At the r²SCAN + one-dimensional multiphonon theory with HSE06 coupling level, a zinc atom occupying a silicon lattice site ($\mathrm{Zn_{Si}}$) in alpha-quartz SiO$_2$ (space group P3$_2$21, No. 154) (net magnetization 1 μB (q = +1), 0 μB (q = 0), metastable geometry for q = +1) (remark: it has rearranged away from the named sites; the same atoms are lower as another defect; the spin is unsure; one vibration describes it poorly; from an extrapolated curve; other routes probably dominate; such values missed their lab check badly, and real capture can be far faster) shows a direct multiphonon capture cross-section at 300 K (hole capture at charge 0) of 2.3e-17 cm².

At the HISS + one-dimensional multiphonon theory with HSE06 coupling level, a platinum–gallium defect pair ($\mathrm{Pt_{Si}}$–$\mathrm{Ga_{Si}}$) in diamond cubic Si (space group Fd-3m, No. 227) (net magnetization 0 μB (q = +1), 1 μB (q = 0)) (remark: from an extrapolated curve; such values missed their lab check badly, and real capture can be far faster) shows a direct multiphonon capture cross-section at 300 K (hole capture at charge 0) of 1e-17 cm².

At the HSE06 + one-dimensional multiphonon theory level, a vacancy–boron defect pair ($\mathrm{V_{Si}}$–$\mathrm{B_{Ge}}$) in zinc-blende Si$_{0.5}$Ge$_{0.5}$ (ordered compound, not a random alloy, M$_{tot}$(q = 0) = 1 μB, M$_{tot}$(q = -1) = 2 μB) (remark: the spin is unsure; from an extrapolated curve; other routes probably dominate; such values missed their lab check badly, and real capture can be far faster) shows a direct multiphonon capture cross-section at 300 K (electron capture at charge 0) of 4.7e-21 cm², a direct multiphonon capture cross-section at 450 K (electron capture at charge 0) of 3.1e-19 cm², a direct multiphonon capture coefficient at 300 K (electron capture at charge 0) of 9.6e-14 cm³/s and an activation energy of the capture cross-section near 300 K (electron capture at charge 0) of 0.31 eV.

According to r²SCAN + one-dimensional multiphonon theory with HSE06 coupling, a vacancy of Al in alpha-Al2O3 (space group R-3c) (net spin 3 μB at charge +2 and 2 μB at charge +1) (remark: the same atoms are lower as another defect; the spin is unsure; such values missed their lab check badly, and real capture can be far faster) has a direct multiphonon capture cross-section at 300 K (hole capture at charge +1) of 4.9e-20 cm².

At the HISS + one-dimensional multiphonon theory with HSE06 coupling level, interstitial N in monoclinic HfO2 (space group P21/c) (net spin 1 μB at charge -2 and 0 μB at charge -3) (remark: one charge is never the lowest (negative U); the same atoms are lower as another defect; the carrier changes its orbital on the way; the host also self-traps holes; from an extrapolated curve; other routes probably dominate; such values missed their lab check badly, and real capture can be far faster) shows a direct multiphonon capture cross-section at 300 K (hole capture at charge -3) of 4.8e-21 cm².

According to HISS + one-dimensional multiphonon theory with HSE06 coupling, a hydrogen–tin defect pair ($\mathrm{H_{i}}$–$\mathrm{Sn_{Ge}}$) in alpha-Ge (net magnetization 1 μB (q = 0), 0 μB (q = -1)) (remark: one charge is never the lowest (negative U); other routes probably dominate; such values missed their lab check badly, and real capture can be far faster) has a direct multiphonon capture cross-section at 300 K (electron capture at charge 0) of 1.8e-22 cm².

According to HSE06 + one-dimensional multiphonon theory, Ga on C's site in C (space group Fd-3m) (net spin 1 μB at charge 0 and 0 μB at charge -1) (remark: the carrier changes its orbital on the way; from an extrapolated curve; other routes probably dominate; such values missed their lab check badly, and real capture can be far faster) has a direct multiphonon capture cross-section at 300 K (hole capture at charge -1) of 2.2e-16 cm², a direct multiphonon capture cross-section at 150 K (hole capture at charge -1) of 3.8e-16 cm², a direct multiphonon capture cross-section at 450 K (hole capture at charge -1) of 2.3e-16 cm², a direct multiphonon capture coefficient at 300 K (hole capture at charge -1) of 3.4e-09 cm³/s and an activation energy of the capture cross-section near 300 K (hole capture at charge -1) of -0.01 eV.

At the DD-r²SCAN + one-dimensional multiphonon theory with HSE06 coupling level, Cd on Ga's site next to a vacancy of N in wurtzite GaN (space group P63mc) (net spin 0 μB at charge +2 and 1 μB at charge +1) (remark: one charge is never the lowest (negative U); from an extrapolated curve; other routes probably dominate; such values missed their lab check badly, and real capture can be far faster) shows a direct multiphonon capture cross-section at 300 K (electron capture at charge +2) of 1.5e-22 cm².

At the r²SCAN + one-dimensional multiphonon theory with HSE06 coupling level, an arsenic atom occupying an oxygen lattice site ($\mathrm{As_{O}}$) in β-Ga$_2$O$_3$ (space group C2/m, No. 12) (O site with Ga coordination number 3 and average bond distance 1.91 Å, supercell moment 0 μB for charge +3, 1 μB for charge +2, metastable atomic arrangement for charge +3) (remark: it has rearranged away from the named sites; one charge is never the lowest (negative U); from an extrapolated curve; near or past the s-wave limit, so it only shows fast capture; such values missed their lab check badly, and real capture can be far faster) shows a direct multiphonon capture cross-section at 300 K (electron capture at charge +3) of 1.1e-13 cm².

According to HISS + one-dimensional multiphonon theory with HSE06 coupling, a sulfur atom occupying an oxygen lattice site ($\mathrm{S_{O}}$) in MgO (space group Fm-3m, No. 225) (net magnetization 0 μB (q = +4), 1 μB (q = +3)) (remark: a lower electronic state was found; one charge is never the lowest (negative U); an unsure charge correction; one vibration describes it poorly; from an extrapolated curve; other routes probably dominate; such values missed their lab check badly, and real capture can be far faster) has a direct multiphonon capture cross-section at 300 K (electron capture at charge +4) of 5e-24 cm².

According to HSE06 + one-dimensional multiphonon theory, a rhenium atom occupying a gallium lattice site ($\mathrm{Re_{Ga}}$) in zinc-blende GaAs (space group F-43m, No. 216) (net magnetization 1 μB (q = +1), 0 μB (q = 0)) (remark: other routes probably dominate; such values missed their lab check badly, and real capture can be far faster) has a direct multiphonon capture cross-section at 300 K (hole capture at charge 0) of 5.4e-19 cm², a direct multiphonon capture cross-section at 150 K (hole capture at charge 0) of 1.7e-19 cm², a direct multiphonon capture cross-section at 450 K (hole capture at charge 0) of 1.2e-18 cm², a direct multiphonon capture coefficient at 300 K (hole capture at charge 0) of 8.3e-12 cm³/s and an activation energy of the capture cross-section near 300 K (hole capture at charge 0) of 0.05 eV.

At the HSE06 + one-dimensional multiphonon theory level, a zinc atom occupying a silicon lattice site ($\mathrm{Zn_{Si}}$) in β-Si$_3$N$_4$ (net magnetization 2 μB (q = 0), 1 μB (q = -1)) (remark: from an extrapolated curve; near or past the s-wave limit, so it only shows fast capture; such values missed their lab check badly, and real capture can be far faster) shows a direct multiphonon capture cross-section at 300 K (hole capture at charge -1) of 2.7e-12 cm², a direct multiphonon capture cross-section at 150 K (hole capture at charge -1) of 5.4e-12 cm², a direct multiphonon capture cross-section at 450 K (hole capture at charge -1) of 1.7e-12 cm², a direct multiphonon capture coefficient at 300 K (hole capture at charge -1) of 3.1e-05 cm³/s and an activation energy of the capture cross-section near 300 K (hole capture at charge -1) of -0.03 eV.

At the r²SCAN + one-dimensional multiphonon theory with HSE06 coupling level, the gold interstitial ($\mathrm{Au_{i}}$) in 4H-SiC (net magnetization 0 μB (q = +1), 1 μB (q = 0), metastable geometry for q = +1) (remark: one charge is never the lowest (negative U); depends on where the coupling is taken; such values missed their lab check badly, and real capture can be far faster) shows a direct multiphonon capture cross-section at 300 K (hole capture at charge 0) of 9.1e-19 cm².

According to HISS + one-dimensional multiphonon theory with HSE06 coupling, a silicon atom occupying an aluminum lattice site ($\mathrm{Si_{Al}}$) in w-AlN (net magnetization 1 μB (q = 0), 0 μB (q = -1)) (remark: one charge is never the lowest (negative U); such values missed their lab check badly, and real capture can be far faster) has a direct multiphonon capture cross-section at 300 K (electron capture at charge 0) of 6.8e-17 cm².

At the DD-r²SCAN + one-dimensional multiphonon theory with HSE06 coupling level, N on O's site in wurtzite ZnO (space group P63mc) (net spin 2 μB at charge +1 and 1 μB at charge 0) (remark: one charge is never the lowest (negative U); from an extrapolated curve; other routes probably dominate; depends on where the coupling is taken; such values missed their lab check badly, and real capture can be far faster) shows a direct multiphonon capture cross-section at 300 K (electron capture at charge +1) of 3.5e-20 cm².

At the HISS + one-dimensional multiphonon theory with HSE06 coupling level, a vacancy of O in HfZrO4 (space group Pc) (on the O site with 2 Hf + 2 Zr neighbours at a mean 2.19 Å, net spin 0 μB at charge 0 and 1 μB at charge -1, in a metastable form at charge 0) (remark: near or past the s-wave limit, so it only shows fast capture; such values missed their lab check badly, and real capture can be far faster) shows a direct multiphonon capture cross-section at 300 K (electron capture at charge 0) of 3.2e-14 cm².